Q: What does r2SCAN meta-GGA give for the (10-11) surface of ScMn6Si6 (scandium manganese silicide) in P6/mmm, no. 191?
A: The surface formation energy is 2.00 J/m2.

Task: estimate the r2SCAN meta-GGA result for the (0001) surface of Mg2HfIr2Ag intermetallic in P-3m1, no. 164.
Answer: surface formation energy 1.12 J/m2